Relaxed structures from a DFT study of these cases:
- a 2-atom Ti cluster on Ag(111)
- a single Ti adatom on Ag(111)
- a 3-atom Ti cluster on Ag(111)
- a 4-atom Ti cluster on Ag(111)
- a 5-atom Ti cluster on Ag(111)
- a 6-atom Ti cluster on Ag(111)

They can include metastable forms and reference structures, such as a clean host or a free molecule. Learned potentials proposed many of the starting structures, and made any amorphous part.

A slab (Ag64Ti, net moment 2.9 μB), relaxed in r2SCAN+rVV10 with the first 32 atoms held:
65
Lattice="11.5315 0 0 5.7657 9.9866 0 0 0 25.6" pbc="T T F"
Ag 1.441 0.832 2
Ag 4.324 0.832 2
Ag 7.207 0.832 2
Ag 10.09 0.832 2
Ag 2.883 3.329 2
Ag 5.766 3.329 2
Ag 8.649 3.329 2
Ag 11.532 3.329 2
Ag 4.324 5.826 2
Ag 7.207 5.826 2
Ag 10.09 5.826 2
Ag 12.973 5.826 2
Ag 5.766 8.322 2
Ag 8.649 8.322 2
Ag 11.532 8.322 2
Ag 14.414 8.322 2
Ag 2.883 1.664 4.354
Ag 5.766 1.664 4.354
Ag 8.649 1.664 4.354
Ag 11.532 1.664 4.354
Ag 4.324 4.161 4.354
Ag 7.207 4.161 4.354
Ag 10.09 4.161 4.354
Ag 12.973 4.161 4.354
Ag 5.766 6.658 4.354
Ag 8.649 6.658 4.354
Ag 11.532 6.658 4.354
Ag 14.414 6.658 4.354
Ag 7.207 9.154 4.354
Ag 10.09 9.154 4.354
Ag 12.973 9.154 4.354
Ag 15.856 9.154 4.354
Ag 2.884 0 6.686
Ag 11.523 0.001 6.687
Ag 4.321 2.489 6.686
Ag 7.203 2.504 6.658
Ag 10.086 2.488 6.686
Ag 12.969 2.494 6.676
Ag 5.759 4.99 6.672
Ag 8.648 4.99 6.672
Ag 11.533 4.994 6.686
Ag 14.406 4.994 6.686
Ag 4.329 7.483 6.659
Ag 7.204 7.491 6.672
Ag 10.079 7.483 6.659
Ag 12.969 7.485 6.662
Ag 11.526 9.985 6.661
Ag 14.413 9.985 6.661
Ag 1.437 0.834 9.014
Ag 7.202 0.884 8.972
Ag 2.875 3.324 9.015
Ag 5.756 3.336 9.015
Ag 8.649 3.336 9.015
Ag 11.531 3.323 9.014
Ag 4.325 5.814 9.015
Ag 7.203 5.823 9.007
Ag 10.08 5.814 9.014
Ag 5.771 8.319 9.015
Ag 8.634 8.319 9.015
Ag 11.483 8.293 8.976
Ag 14.455 8.292 8.974
Ag 4.339 0.818 9.055
Ag 10.065 0.818 9.056
Ag 12.969 5.844 9.054
Ti 12.973 9.16 11.094

A slab (Ag64Ti, net moment 2.9 μB), relaxed in r2SCAN+rVV10 with the first 32 atoms held:
65
Lattice="11.5315 0 0 5.7657 9.9866 0 0 0 25.6" pbc="T T F"
Ag 1.441 0.832 2
Ag 4.324 0.832 2
Ag 7.207 0.832 2
Ag 10.09 0.832 2
Ag 2.883 3.329 2
Ag 5.766 3.329 2
Ag 8.649 3.329 2
Ag 11.532 3.329 2
Ag 4.324 5.826 2
Ag 7.207 5.826 2
Ag 10.09 5.826 2
Ag 12.973 5.826 2
Ag 5.766 8.322 2
Ag 8.649 8.322 2
Ag 11.532 8.322 2
Ag 14.414 8.322 2
Ag 2.883 1.664 4.354
Ag 5.766 1.664 4.354
Ag 8.649 1.664 4.354
Ag 11.532 1.664 4.354
Ag 4.324 4.161 4.354
Ag 7.207 4.161 4.354
Ag 10.09 4.161 4.354
Ag 12.973 4.161 4.354
Ag 5.766 6.658 4.354
Ag 8.649 6.658 4.354
Ag 11.532 6.658 4.354
Ag 14.414 6.658 4.354
Ag 7.207 9.154 4.354
Ag 10.09 9.154 4.354
Ag 12.973 9.154 4.354
Ag 15.856 9.154 4.354
Ag 5.762 0.001 6.678
Ag 1.441 2.495 6.683
Ag 4.316 2.495 6.668
Ag 7.209 2.494 6.669
Ag 10.083 2.495 6.683
Ag 5.762 4.991 6.659
Ag 8.65 4.985 6.665
Ag 11.528 4.99 6.675
Ag 14.406 4.986 6.665
Ag 7.201 7.495 6.666
Ag 10.084 7.486 6.679
Ag 12.972 7.486 6.679
Ag 15.855 7.494 6.667
Ag 5.762 9.98 6.684
Ag 8.645 9.985 6.675
Ag 14.411 9.985 6.675
Ag 1.434 0.829 9.014
Ag 4.314 0.823 9.015
Ag 7.209 0.823 9.016
Ag 10.088 0.83 9.014
Ag 2.894 3.336 9.048
Ag 5.761 3.276 8.983
Ag 8.627 3.336 9.049
Ag 11.527 3.322 9.013
Ag 4.268 5.849 8.973
Ag 10.098 5.821 9.015
Ag 12.956 5.821 9.015
Ag 7.255 5.85 8.971
Ag 8.649 8.33 9.016
Ag 11.527 8.321 9.013
Ag 14.406 8.33 9.016
Ag 5.761 8.295 9.053
Ti 5.766 5.021 11.089

A slab (Ag64Ti, net moment 2.9 μB), relaxed in RPBE with the first 32 atoms held:
65
Lattice="11.9102 0 0 5.9551 10.3145 0 0 0 26.4407" pbc="T T F"
Ag 1.488 0.859 2.066
Ag 4.466 0.859 2.066
Ag 7.444 0.859 2.066
Ag 10.421 0.859 2.066
Ag 2.978 3.438 2.066
Ag 5.955 3.438 2.066
Ag 8.933 3.438 2.066
Ag 11.911 3.438 2.066
Ag 4.466 6.017 2.066
Ag 7.444 6.017 2.066
Ag 10.421 6.017 2.066
Ag 13.399 6.017 2.066
Ag 5.955 8.595 2.066
Ag 8.933 8.595 2.066
Ag 11.911 8.595 2.066
Ag 14.887 8.595 2.066
Ag 2.978 1.719 4.497
Ag 5.955 1.719 4.497
Ag 8.933 1.719 4.497
Ag 11.911 1.719 4.497
Ag 4.466 4.298 4.497
Ag 7.444 4.298 4.497
Ag 10.421 4.298 4.497
Ag 13.399 4.298 4.497
Ag 5.955 6.877 4.497
Ag 8.933 6.877 4.497
Ag 11.911 6.877 4.497
Ag 14.887 6.877 4.497
Ag 7.444 9.455 4.497
Ag 10.421 9.455 4.497
Ag 13.399 9.455 4.497
Ag 16.377 9.455 4.497
Ag 2.976 0.001 6.886
Ag 5.955 0.003 6.889
Ag 8.934 0.001 6.886
Ag 1.494 2.581 6.897
Ag 4.463 2.58 6.883
Ag 7.448 2.58 6.884
Ag 10.416 2.581 6.897
Ag 2.976 5.152 6.881
Ag 5.955 5.157 6.872
Ag 8.935 5.152 6.881
Ag 11.91 5.155 6.885
Ag 4.47 7.739 6.882
Ag 7.441 7.74 6.882
Ag 10.419 7.734 6.889
Ag 13.401 7.735 6.89
Ag 5.955 10.308 6.899
Ag 4.459 0.85 9.301
Ag 7.451 0.85 9.301
Ag 1.485 0.86 9.302
Ag 10.425 0.86 9.302
Ag 5.955 3.377 9.279
Ag 11.91 3.434 9.302
Ag 4.407 6.049 9.271
Ag 7.505 6.049 9.268
Ag 10.436 6.016 9.301
Ag 13.385 6.016 9.301
Ag 8.939 8.608 9.301
Ag 11.91 8.596 9.299
Ag 14.882 8.607 9.301
Ag 3.002 3.452 9.351
Ag 8.908 3.453 9.352
Ag 5.955 8.562 9.356
Ti 5.959 5.178 11.357

A slab (Ag64Ti, net moment 2.6 μB), relaxed in PBEsol with the first 32 atoms held:
65
Lattice="11.467 0 0 5.7335 9.9307 0 0 0 25.4569" pbc="T T F"
Ag 1.433 0.827 1.989
Ag 4.3 0.827 1.989
Ag 7.167 0.827 1.989
Ag 10.034 0.827 1.989
Ag 2.867 3.31 1.989
Ag 5.734 3.31 1.989
Ag 8.601 3.31 1.989
Ag 11.467 3.31 1.989
Ag 4.3 5.793 1.989
Ag 7.167 5.793 1.989
Ag 10.034 5.793 1.989
Ag 12.901 5.793 1.989
Ag 5.734 8.275 1.989
Ag 8.601 8.275 1.989
Ag 11.467 8.275 1.989
Ag 14.333 8.275 1.989
Ag 2.867 1.655 4.33
Ag 5.734 1.655 4.33
Ag 8.601 1.655 4.33
Ag 11.467 1.655 4.33
Ag 4.3 4.138 4.33
Ag 7.167 4.138 4.33
Ag 10.034 4.138 4.33
Ag 12.901 4.138 4.33
Ag 5.734 6.621 4.33
Ag 8.601 6.621 4.33
Ag 11.467 6.621 4.33
Ag 14.333 6.621 4.33
Ag 7.167 9.103 4.33
Ag 10.034 9.103 4.33
Ag 12.9 9.103 4.33
Ag 15.767 9.103 4.33
Ag 2.865 0.001 6.638
Ag 5.733 0.003 6.642
Ag 8.601 0.001 6.638
Ag 1.437 2.484 6.646
Ag 4.294 2.482 6.63
Ag 7.172 2.482 6.631
Ag 10.029 2.484 6.646
Ag 5.733 4.965 6.624
Ag 8.605 4.959 6.628
Ag 11.467 4.963 6.638
Ag 14.329 4.96 6.628
Ag 10.031 7.446 6.642
Ag 12.903 7.446 6.642
Ag 4.303 7.454 6.629
Ag 7.164 7.454 6.629
Ag 5.733 9.925 6.647
Ag 5.733 3.251 8.929
Ag 4.242 5.823 8.921
Ag 7.224 5.824 8.92
Ag 1.43 0.828 8.957
Ag 4.293 0.818 8.958
Ag 7.173 0.818 8.959
Ag 10.036 0.828 8.957
Ag 2.885 3.321 8.996
Ag 8.58 3.321 8.997
Ag 11.466 3.306 8.956
Ag 10.046 5.791 8.959
Ag 12.887 5.791 8.959
Ag 5.733 8.249 9
Ag 8.605 8.287 8.959
Ag 11.467 8.276 8.956
Ag 14.328 8.286 8.959
Ti 5.736 4.985 10.924

A slab (Ag64Ti2, net moment 2.2 μB), relaxed in r2SCAN+rVV10 with the first 32 atoms held:
66
Lattice="11.5315 0 0 5.7657 9.9866 0 0 0 25.6" pbc="T T F"
Ag 1.441 0.832 2
Ag 4.324 0.832 2
Ag 7.207 0.832 2
Ag 10.09 0.832 2
Ag 2.883 3.329 2
Ag 5.766 3.329 2
Ag 8.649 3.329 2
Ag 11.532 3.329 2
Ag 4.324 5.826 2
Ag 7.207 5.826 2
Ag 10.09 5.826 2
Ag 12.973 5.826 2
Ag 5.766 8.322 2
Ag 8.649 8.322 2
Ag 11.532 8.322 2
Ag 14.414 8.322 2
Ag 2.883 1.664 4.354
Ag 5.766 1.664 4.354
Ag 8.649 1.664 4.354
Ag 11.532 1.664 4.354
Ag 4.324 4.161 4.354
Ag 7.207 4.161 4.354
Ag 10.09 4.161 4.354
Ag 12.973 4.161 4.354
Ag 5.766 6.658 4.354
Ag 8.649 6.658 4.354
Ag 11.532 6.658 4.354
Ag 14.414 6.658 4.354
Ag 7.207 9.154 4.354
Ag 10.09 9.154 4.354
Ag 12.973 9.154 4.354
Ag 15.856 9.154 4.354
Ag 14.389 4.979 6.642
Ag 2.884 0.016 6.656
Ag 4.327 2.508 6.683
Ag 7.2 2.502 6.69
Ag 10.08 2.49 6.674
Ag 12.962 2.485 6.679
Ag 5.771 4.997 6.669
Ag 8.646 4.994 6.675
Ag 11.516 4.99 6.679
Ag 4.331 7.493 6.67
Ag 7.206 7.489 6.677
Ag 10.104 7.482 6.656
Ag 12.984 7.487 6.683
Ag 5.766 9.982 6.677
Ag 11.53 9.985 6.68
Ag 14.415 9.978 6.689
Ag 4.233 5.774 8.938
Ag 8.734 8.372 8.94
Ag 1.451 0.811 9.043
Ag 7.211 0.835 9.014
Ag 10.084 0.839 9.019
Ag 4.345 0.857 9.015
Ag 2.854 3.305 9.012
Ag 8.652 3.318 9.019
Ag 11.52 3.322 9.011
Ag 7.234 5.778 9.021
Ag 10.076 5.844 9.045
Ag 12.937 5.813 9.012
Ag 11.563 8.329 9.016
Ag 5.741 8.364 9.03
Ag 5.755 3.349 9.053
Ag 14.427 8.303 9.052
Ti 5.611 6.552 11.138
Ti 7.378 7.572 11.145

A slab (Ag64Ti2, net moment 2.2 μB), relaxed in RPBE with the first 32 atoms held:
66
Lattice="11.9102 0 0 5.9551 10.3145 0 0 0 26.4407" pbc="T T F"
Ag 1.488 0.859 2.066
Ag 4.466 0.859 2.066
Ag 7.444 0.859 2.066
Ag 10.421 0.859 2.066
Ag 2.978 3.438 2.066
Ag 5.955 3.438 2.066
Ag 8.933 3.438 2.066
Ag 11.911 3.438 2.066
Ag 4.466 6.017 2.066
Ag 7.444 6.017 2.066
Ag 10.421 6.017 2.066
Ag 13.399 6.017 2.066
Ag 5.955 8.595 2.066
Ag 8.933 8.595 2.066
Ag 11.911 8.595 2.066
Ag 14.887 8.595 2.066
Ag 2.978 1.719 4.497
Ag 5.955 1.719 4.497
Ag 8.933 1.719 4.497
Ag 11.911 1.719 4.497
Ag 4.466 4.298 4.497
Ag 7.444 4.298 4.497
Ag 10.421 4.298 4.497
Ag 13.399 4.298 4.497
Ag 5.955 6.877 4.497
Ag 8.933 6.877 4.497
Ag 11.911 6.877 4.497
Ag 14.887 6.877 4.497
Ag 7.444 9.455 4.497
Ag 10.421 9.455 4.497
Ag 13.399 9.455 4.497
Ag 16.377 9.455 4.497
Ag 2.981 0.015 6.87
Ag 5.957 0.001 6.888
Ag 4.473 2.593 6.893
Ag 7.438 2.586 6.901
Ag 10.413 2.574 6.884
Ag 13.39 2.565 6.89
Ag 14.868 5.145 6.856
Ag 5.966 5.166 6.886
Ag 8.926 5.164 6.896
Ag 11.894 5.155 6.89
Ag 4.479 7.739 6.886
Ag 7.445 7.736 6.891
Ag 10.437 7.731 6.87
Ag 13.416 7.734 6.894
Ag 5.958 10.306 6.894
Ag 14.892 10.305 6.902
Ag 4.372 5.96 9.238
Ag 9.036 8.653 9.236
Ag 1.504 0.834 9.34
Ag 4.497 0.889 9.297
Ag 7.454 0.865 9.298
Ag 10.418 0.869 9.305
Ag 2.949 3.412 9.295
Ag 8.939 3.433 9.303
Ag 11.901 3.433 9.296
Ag 5.948 3.468 9.346
Ag 7.473 5.978 9.346
Ag 10.408 6.041 9.338
Ag 13.364 6.003 9.296
Ag 5.932 8.647 9.332
Ag 11.953 8.606 9.297
Ag 14.91 8.573 9.348
Ti 5.794 6.804 11.472
Ti 7.602 7.849 11.475

A slab (Ag64Ti2, net moment 1.3 μB), relaxed in PBEsol with the first 32 atoms held:
66
Lattice="11.467 0 0 5.7335 9.9307 0 0 0 25.4569" pbc="T T F"
Ag 1.433 0.827 1.989
Ag 4.3 0.827 1.989
Ag 7.167 0.827 1.989
Ag 10.034 0.827 1.989
Ag 2.867 3.31 1.989
Ag 5.734 3.31 1.989
Ag 8.601 3.31 1.989
Ag 11.467 3.31 1.989
Ag 4.3 5.793 1.989
Ag 7.167 5.793 1.989
Ag 10.034 5.793 1.989
Ag 12.901 5.793 1.989
Ag 5.734 8.275 1.989
Ag 8.601 8.275 1.989
Ag 11.467 8.275 1.989
Ag 14.333 8.275 1.989
Ag 2.867 1.655 4.33
Ag 5.734 1.655 4.33
Ag 8.601 1.655 4.33
Ag 11.467 1.655 4.33
Ag 4.3 4.138 4.33
Ag 7.167 4.138 4.33
Ag 10.034 4.138 4.33
Ag 12.901 4.138 4.33
Ag 5.734 6.621 4.33
Ag 8.601 6.621 4.33
Ag 11.467 6.621 4.33
Ag 14.333 6.621 4.33
Ag 7.167 9.103 4.33
Ag 10.034 9.103 4.33
Ag 12.9 9.103 4.33
Ag 15.767 9.103 4.33
Ag 0.003 0 6.633
Ag 2.871 0.014 6.622
Ag 5.736 0.001 6.641
Ag 1.428 2.474 6.641
Ag 4.305 2.493 6.646
Ag 10.027 2.478 6.636
Ag 5.736 4.971 6.63
Ag 8.604 4.967 6.63
Ag 11.457 4.966 6.641
Ag 14.312 4.953 6.605
Ag 4.307 7.448 6.631
Ag 10.048 7.445 6.623
Ag 12.912 7.447 6.646
Ag 7.175 7.453 6.637
Ag 14.339 9.922 6.65
Ag 7.162 2.492 6.65
Ag 11.459 3.306 8.949
Ag 4.206 5.74 8.9
Ag 7.196 5.746 8.947
Ag 8.697 8.333 8.909
Ag 1.447 0.809 8.984
Ag 7.176 0.833 8.954
Ag 10.032 0.836 8.96
Ag 4.327 0.855 8.96
Ag 2.842 3.29 8.959
Ag 5.725 3.333 8.998
Ag 8.607 3.305 8.96
Ag 10.024 5.815 8.985
Ag 12.87 5.783 8.959
Ag 5.71 8.321 8.959
Ag 11.503 8.286 8.96
Ag 14.349 8.258 8.997
Ti 5.599 6.525 11.044
Ti 7.303 7.508 11.041

A slab (Ag64Ti3, net moment 5.3 μB), relaxed in r2SCAN+rVV10 with the first 32 atoms held:
67
Lattice="11.5315 0 0 5.7657 9.9866 0 0 0 25.6" pbc="T T F"
Ag 1.441 0.832 2
Ag 4.324 0.832 2
Ag 7.207 0.832 2
Ag 10.09 0.832 2
Ag 2.883 3.329 2
Ag 5.766 3.329 2
Ag 8.649 3.329 2
Ag 11.532 3.329 2
Ag 4.324 5.826 2
Ag 7.207 5.826 2
Ag 10.09 5.826 2
Ag 12.973 5.826 2
Ag 5.766 8.322 2
Ag 8.649 8.322 2
Ag 11.532 8.322 2
Ag 14.414 8.322 2
Ag 2.883 1.664 4.354
Ag 5.766 1.664 4.354
Ag 8.649 1.664 4.354
Ag 11.532 1.664 4.354
Ag 4.324 4.161 4.354
Ag 7.207 4.161 4.354
Ag 10.09 4.161 4.354
Ag 12.973 4.161 4.354
Ag 5.766 6.658 4.354
Ag 8.649 6.658 4.354
Ag 11.532 6.658 4.354
Ag 14.414 6.658 4.354
Ag 7.207 9.154 4.354
Ag 10.09 9.154 4.354
Ag 12.973 9.154 4.354
Ag 15.856 9.154 4.354
Ag 7.211 2.522 6.637
Ag 11.51 9.976 6.637
Ag 14.437 9.973 6.638
Ag 0.034 -0.001 6.651
Ag 2.912 0.002 6.709
Ag 4.321 2.471 6.691
Ag 10.072 2.514 6.691
Ag 12.971 2.498 6.691
Ag 2.886 4.99 6.691
Ag 5.753 5.023 6.65
Ag 8.637 4.968 6.709
Ag 11.536 4.997 6.691
Ag 7.208 7.49 6.691
Ag 10.073 7.462 6.651
Ag 12.999 7.499 6.691
Ag 15.842 7.514 6.709
Ag 7.207 0.832 8.811
Ag 10.193 0.827 8.941
Ag 5.72 3.42 8.94
Ag 11.476 8.236 8.94
Ag 1.501 0.832 9.024
Ag 2.89 3.326 9.034
Ag 11.527 3.325 9.034
Ag 7.199 5.823 9.033
Ag 10.061 5.774 9.024
Ag 12.973 5.832 9.034
Ag 4.296 5.877 9.023
Ag 5.769 8.331 9.033
Ag 8.656 8.315 9.033
Ag 4.392 0.829 9.236
Ag 8.613 3.272 9.235
Ag 14.384 8.382 9.236
Ti 8.626 0.859 11.185
Ti 6.472 2.047 11.183
Ti 12.284 9.577 11.184

A slab (Ag64Ti3, net moment 5 μB), relaxed in RPBE with the first 32 atoms held:
67
Lattice="11.9102 0 0 5.9551 10.3145 0 0 0 26.4407" pbc="T T F"
Ag 1.488 0.859 2.066
Ag 4.466 0.859 2.066
Ag 7.444 0.859 2.066
Ag 10.421 0.859 2.066
Ag 2.978 3.438 2.066
Ag 5.955 3.438 2.066
Ag 8.933 3.438 2.066
Ag 11.911 3.438 2.066
Ag 4.466 6.017 2.066
Ag 7.444 6.017 2.066
Ag 10.421 6.017 2.066
Ag 13.399 6.017 2.066
Ag 5.955 8.595 2.066
Ag 8.933 8.595 2.066
Ag 11.911 8.595 2.066
Ag 14.887 8.595 2.066
Ag 2.978 1.719 4.497
Ag 5.955 1.719 4.497
Ag 8.933 1.719 4.497
Ag 11.911 1.719 4.497
Ag 4.466 4.298 4.497
Ag 7.444 4.298 4.497
Ag 10.421 4.298 4.497
Ag 13.399 4.298 4.497
Ag 5.955 6.877 4.497
Ag 8.933 6.877 4.497
Ag 11.911 6.877 4.497
Ag 14.887 6.877 4.497
Ag 7.444 9.455 4.497
Ag 10.421 9.455 4.497
Ag 13.399 9.455 4.497
Ag 16.377 9.455 4.497
Ag 7.444 2.604 6.844
Ag 11.888 10.301 6.844
Ag 14.91 10.302 6.845
Ag 3.011 0.002 6.921
Ag 4.462 2.551 6.904
Ag 10.4 2.596 6.904
Ag 13.396 2.579 6.903
Ag 8.918 5.128 6.921
Ag 2.978 5.154 6.903
Ag 5.939 5.187 6.862
Ag 11.912 5.159 6.903
Ag 7.444 7.736 6.902
Ag 10.403 7.707 6.863
Ag 13.425 7.746 6.904
Ag 16.358 7.764 6.921
Ag 5.989 10.313 6.863
Ag 7.444 0.86 9.076
Ag 10.536 0.854 9.228
Ag 5.903 3.541 9.228
Ag 11.848 8.499 9.228
Ag 1.563 0.859 9.306
Ag 2.987 3.435 9.32
Ag 11.903 3.432 9.32
Ag 7.434 6.013 9.321
Ag 10.384 5.953 9.306
Ag 13.397 6.027 9.32
Ag 4.43 6.082 9.306
Ag 5.957 8.606 9.321
Ag 8.941 8.589 9.321
Ag 4.564 0.857 9.598
Ag 8.881 3.355 9.598
Ag 14.841 8.682 9.599
Ti 8.881 0.875 11.497
Ti 6.712 2.097 11.496
Ti 12.693 9.922 11.497

A slab (Ag64Ti3, net moment 4.8 μB), relaxed in PBEsol with the first 32 atoms held:
67
Lattice="11.467 0 0 5.7335 9.9307 0 0 0 25.4569" pbc="T T F"
Ag 1.433 0.827 1.989
Ag 4.3 0.827 1.989
Ag 7.167 0.827 1.989
Ag 10.034 0.827 1.989
Ag 2.867 3.31 1.989
Ag 5.734 3.31 1.989
Ag 8.601 3.31 1.989
Ag 11.467 3.31 1.989
Ag 4.3 5.793 1.989
Ag 7.167 5.793 1.989
Ag 10.034 5.793 1.989
Ag 12.901 5.793 1.989
Ag 5.734 8.275 1.989
Ag 8.601 8.275 1.989
Ag 11.467 8.275 1.989
Ag 14.333 8.275 1.989
Ag 2.867 1.655 4.33
Ag 5.734 1.655 4.33
Ag 8.601 1.655 4.33
Ag 11.467 1.655 4.33
Ag 4.3 4.138 4.33
Ag 7.167 4.138 4.33
Ag 10.034 4.138 4.33
Ag 12.901 4.138 4.33
Ag 5.734 6.621 4.33
Ag 8.601 6.621 4.33
Ag 11.467 6.621 4.33
Ag 14.333 6.621 4.33
Ag 7.167 9.103 4.33
Ag 10.034 9.103 4.33
Ag 12.9 9.103 4.33
Ag 15.767 9.103 4.33
Ag 7.169 2.509 6.6
Ag 5.718 4.997 6.612
Ag 7.167 7.448 6.649
Ag 10.014 7.419 6.612
Ag 5.768 9.928 6.612
Ag 11.443 9.918 6.6
Ag 14.357 9.915 6.6
Ag 2.895 0.001 6.671
Ag 4.295 2.458 6.651
Ag 10.016 2.5 6.651
Ag 12.897 2.483 6.652
Ag 8.588 4.94 6.671
Ag 2.868 4.962 6.652
Ag 11.469 4.968 6.652
Ag 12.925 7.455 6.652
Ag 15.752 7.471 6.671
Ag 7.167 0.828 8.75
Ag 10.137 0.822 8.882
Ag 5.686 3.403 8.881
Ag 11.411 8.188 8.882
Ag 1.495 0.827 8.966
Ag 2.872 3.308 8.976
Ag 11.463 3.306 8.976
Ag 10.002 5.739 8.966
Ag 4.27 5.847 8.966
Ag 7.157 5.792 8.974
Ag 12.899 5.798 8.976
Ag 5.738 8.284 8.974
Ag 8.606 8.267 8.974
Ag 4.375 0.824 9.181
Ag 8.56 3.246 9.18
Ag 14.299 8.342 9.181
Ti 8.579 0.853 11.079
Ti 6.437 2.038 11.079
Ti 12.215 9.523 11.079

A slab (Ag64Ti4, net moment 0.7 μB), relaxed in r2SCAN+rVV10 with the first 32 atoms held:
68
Lattice="11.5315 0 0 5.7657 9.9866 0 0 0 25.6" pbc="T T F"
Ag 1.441 0.832 2
Ag 4.324 0.832 2
Ag 7.207 0.832 2
Ag 10.09 0.832 2
Ag 2.883 3.329 2
Ag 5.766 3.329 2
Ag 8.649 3.329 2
Ag 11.532 3.329 2
Ag 4.324 5.826 2
Ag 7.207 5.826 2
Ag 10.09 5.826 2
Ag 12.973 5.826 2
Ag 5.766 8.322 2
Ag 8.649 8.322 2
Ag 11.532 8.322 2
Ag 14.414 8.322 2
Ag 2.883 1.664 4.354
Ag 5.766 1.664 4.354
Ag 8.649 1.664 4.354
Ag 11.532 1.664 4.354
Ag 4.324 4.161 4.354
Ag 7.207 4.161 4.354
Ag 10.09 4.161 4.354
Ag 12.973 4.161 4.354
Ag 5.766 6.658 4.354
Ag 8.649 6.658 4.354
Ag 11.532 6.658 4.354
Ag 14.414 6.658 4.354
Ag 7.207 9.154 4.354
Ag 10.09 9.154 4.354
Ag 12.973 9.154 4.354
Ag 15.856 9.154 4.354
Ag 2.883 0.021 6.644
Ag 8.645 0.004 6.693
Ag 4.333 2.509 6.67
Ag 7.207 2.491 6.706
Ag 10.093 2.495 6.707
Ag 12.974 2.511 6.664
Ag 2.89 4.997 6.681
Ag 5.779 4.995 6.704
Ag 8.642 4.997 6.691
Ag 11.537 4.984 6.676
Ag 7.198 7.482 6.664
Ag 10.096 7.484 6.658
Ag 12.968 7.486 6.687
Ag 15.85 7.485 6.679
Ag 11.531 9.972 6.688
Ag 17.289 9.977 6.669
Ag 8.64 8.364 8.903
Ag 1.384 0.864 8.964
Ag 4.365 0.873 8.998
Ag 2.891 3.346 9.044
Ag 8.646 3.341 9.048
Ag 4.329 5.824 9.039
Ag 10.128 5.788 9.011
Ag 12.988 5.813 9.035
Ag 5.739 8.3 9.044
Ag 14.404 8.313 9.025
Ag 7.198 0.811 9.056
Ag 10.079 0.817 9.055
Ag 5.77 3.343 9.063
Ag 11.545 3.323 9.068
Ag 7.217 5.847 9.115
Ag 11.525 8.274 9.087
Ti 2.816 1.441 11.241
Ti 8.921 6.947 11.229
Ti 7.354 9.214 11.236
Ti 9.93 9.226 11.281

A slab (Ag64Ti4, net moment 0.7 μB), relaxed in r2SCAN+rVV10 with the first 32 atoms held:
68
Lattice="11.5315 0 0 5.7657 9.9866 0 0 0 25.6" pbc="T T F"
Ag 1.441 0.832 2
Ag 4.324 0.832 2
Ag 7.207 0.832 2
Ag 10.09 0.832 2
Ag 2.883 3.329 2
Ag 5.766 3.329 2
Ag 8.649 3.329 2
Ag 11.532 3.329 2
Ag 4.324 5.826 2
Ag 7.207 5.826 2
Ag 10.09 5.826 2
Ag 12.973 5.826 2
Ag 5.766 8.322 2
Ag 8.649 8.322 2
Ag 11.532 8.322 2
Ag 14.414 8.322 2
Ag 2.883 1.664 4.354
Ag 5.766 1.664 4.354
Ag 8.649 1.664 4.354
Ag 11.532 1.664 4.354
Ag 4.324 4.161 4.354
Ag 7.207 4.161 4.354
Ag 10.09 4.161 4.354
Ag 12.973 4.161 4.354
Ag 5.766 6.658 4.354
Ag 8.649 6.658 4.354
Ag 11.532 6.658 4.354
Ag 14.414 6.658 4.354
Ag 7.207 9.154 4.354
Ag 10.09 9.154 4.354
Ag 12.973 9.154 4.354
Ag 15.856 9.154 4.354
Ag 7.214 2.514 6.646
Ag 11.519 9.972 6.646
Ag 11.527 0.005 6.696
Ag 1.45 2.491 6.69
Ag 4.332 2.492 6.676
Ag 10.096 2.492 6.681
Ag 2.892 4.989 6.69
Ag 5.766 5.008 6.671
Ag 8.651 4.992 6.687
Ag 11.537 4.99 6.691
Ag 7.203 7.492 6.702
Ag 10.093 7.488 6.688
Ag 12.98 7.487 6.682
Ag 15.849 7.491 6.696
Ag 8.636 9.979 6.671
Ag 14.422 9.982 6.66
Ag 7.172 0.852 8.891
Ag 4.278 0.773 9.002
Ag 11.553 3.323 9.033
Ag 5.794 3.398 9.002
Ag 7.225 5.83 9.05
Ag 10.105 5.817 9.028
Ag 12.988 5.809 9.033
Ag 8.653 8.304 9.049
Ag 1.439 0.832 9.056
Ag 10.093 0.845 9.076
Ag 2.889 3.325 9.05
Ag 8.701 3.335 9.052
Ag 4.324 5.828 9.056
Ag 5.748 8.332 9.052
Ag 11.552 8.273 9.053
Ag 14.405 8.313 9.076
Ti 4.567 2.357 11.224
Ti 5.905 0.087 11.259
Ti 8.401 0.143 11.272
Ti 7.202 2.333 11.259
